rev-vdW-DF2 on r2SCAN+rVV10 geometries predicts that one Xe atom in carbon-doped oxide (SiCOH) with one CH3 per Si (amorphous Si22C22O33H66 model) (at one cell's bottleneck, centred 1.77 Å from the nearest atom of the undisturbed glass, closest contact Xe to H 2.82 Å) (remark: not checked against measurements; the glass is a bond-switching model) has a barrier to permeation (highest point of the easiest path through the glass, relative to the free gas) of 0.32 eV and a barrier to diffusion (highest point of the easiest path through the glass, relative to the lowest site) of 0.49 eV.

rev-vdW-DF2 on r2SCAN+rVV10 geometries gives one NO molecule in amorphous Si36N22C28H54 (SiCN:H, [H] = 39 at.%) (at one cell's bottleneck, centred 1.95 Å from the nearest atom of the undisturbed glass, closest contact N to H 2.12 Å) (remark: not checked against measurements; the glass is a bond-switching model; the search can miss sites where the gas takes an electron or reacts) a barrier to permeation (highest point of the easiest path through the glass, relative to the free gas) of 0.26 eV and a barrier to diffusion (highest point of the easiest path through the glass, relative to the lowest site) of 0.55 eV.

r2SCAN+rVV10 gives one HCl molecule in amorphous Si46N32C26H28 (SiCN:H, [H] = 21 at.%) (at one cell's bottleneck, in a ring of 11 Si, 5 C and 6 N atoms, centred 1.77 Å from the nearest atom of the undisturbed glass, closest contact H to H 1.42 Å) (remark: not checked against measurements; the glass is a bond-switching model; for the intact gas, which may also react with the glass) a barrier to permeation (highest point of the easiest path through the glass, relative to the free gas) of 0.84 eV and a zero-point correction to the barrier to permeation of 0.05 eV.

r2SCAN on r2SCAN+rVV10 geometries predicts that one Ne atom in fluorinated silicate glass (SiOF) containing 7 at.% F (Si36F8O68 cell) (at one cell's bottleneck, centred 2.44 Å from the nearest atom of the undisturbed glass, closest contact Ne to F 2.61 Å) (remark: not checked against measurements; the glass is a bond-switching model; the top is approximate, as no saddle converged) has a barrier to permeation (highest point of the easiest path through the glass, relative to the free gas) of 0.06 eV and a barrier to diffusion (highest point of the easiest path through the glass, relative to the lowest site) of 0.13 eV.

rev-vdW-DF2 on r2SCAN+rVV10 geometries predicts that one H2O molecule in densified amorphous SiO2 (at one cell's bottleneck, in a ring of 10 Si and 10 O atoms, centred 1.53 Å from the nearest atom of the undisturbed glass, closest contact H to O 1.48 Å) (remark: not checked against measurements; the glass is a bond-switching model; a lower path may be missing) has a barrier to permeation (highest point of the easiest path through the glass, relative to the free gas) of 0.90 eV and a barrier to diffusion (highest point of the easiest path through the glass, relative to the lowest site) of 1.45 eV.

PBE0-D3(BJ) on r2SCAN+rVV10 geometries predicts that one NH3 molecule in porous carbon-doped oxide (SiCOH) with a methyl-to-silicon ratio of 2:3 (Si27C18O45H54 supercell) (at one cell's bottleneck, centred 2.45 Å from the nearest atom of the undisturbed glass, closest contact H to H 2.29 Å) (remark: not checked against measurements; the glass is a bond-switching model; the top is approximate, as no saddle converged) has a barrier to permeation (highest point of the easiest path through the glass, relative to the free gas) of -0.23 eV and a barrier to diffusion (highest point of the easiest path through the glass, relative to the lowest site) of 0.21 eV.

PBE0-D3(BJ) on r2SCAN+rVV10 geometries predicts that one Xe atom in Si30C10O55H30 supercell representing OSG (SiCOH) with 1 terminal methyl per 3 Si (remark: not checked against measurements; the glass is a bond-switching model; in some cells the top is approximate, as no saddle converged) has a barrier to permeation (highest point of the easiest path through the glass, relative to the free gas, median over 5 cells) of 0.87 eV and a barrier to diffusion (highest point of the easiest path through the glass, relative to the lowest site, median over 5 cells) of 1.32 eV.

rev-vdW-DF2 on r2SCAN+rVV10 geometries predicts that one Ar atom in SiOₓ glass (x = 1.75, simulated as Si40O70) (remark: not checked against measurements; the glass is a bond-switching model) has a barrier to permeation (highest point of the easiest path through the glass, relative to the free gas, median over 5 cells) of 1.19 eV and a barrier to diffusion (highest point of the easiest path through the glass, relative to the lowest site, median over 5 cells) of 1.47 eV.

r2SCAN on r2SCAN+rVV10 geometries predicts that one Ar atom in organosilicate glass (SiCOH) with 25% of the bridging O atoms replaced by CH2 (Si32C16O48H32 supercell) (at one cell's bottleneck, in a ring of 10 Si, 3 C and 7 O atoms, centred 1.68 Å from the nearest atom of the undisturbed glass, closest contact Ar to H 2.31 Å) (remark: not checked against measurements; the glass is a bond-switching model) has a barrier to permeation (highest point of the easiest path through the glass, relative to the free gas) of 1.29 eV and a barrier to diffusion (highest point of the easiest path through the glass, relative to the lowest site) of 1.38 eV.

r2SCAN on r2SCAN+rVV10 geometries gives one H2O molecule in Si32P4O74 model of phosphosilicate glass with one phosphorus atom per eight silicon atoms (at one cell's bottleneck, in a ring of 8 Si, 1 P and 9 O atoms, centred 2.15 Å from the nearest atom of the undisturbed glass, closest contact H to O 1.78 Å) (remark: not checked against measurements; the glass is a bond-switching model) a barrier to permeation (highest point of the easiest path through the glass, relative to the free gas) of 0.34 eV and a barrier to diffusion (highest point of the easiest path through the glass, relative to the lowest site) of 0.82 eV.

rev-vdW-DF2 on r2SCAN+rVV10 geometries gives one He atom in amorphous ZrO2 (remark: not checked against measurements; a learned potential made the glass) a barrier to permeation (highest point of the easiest path through the glass, relative to the free gas, median over 5 cells) of 1.87 eV and a barrier to diffusion (highest point of the easiest path through the glass, relative to the lowest site, median over 5 cells) of 1.65 eV.

PBE0-D3(BJ) on r2SCAN+rVV10 geometries gives one Kr atom in amorphous AlN network (at one cell's bottleneck, in a ring of 5 Al and 5 N atoms, centred 1.48 Å from the nearest atom of the undisturbed glass, closest contact Kr to Al 2.50 Å) (remark: not checked against measurements; a learned potential made the glass; bonds of the glass change; a lower path may be missing) a barrier to permeation (highest point of the easiest path through the glass, relative to the free gas) of 8.04 eV and a barrier to diffusion (highest point of the easiest path through the glass, relative to the lowest site) of 5.89 eV.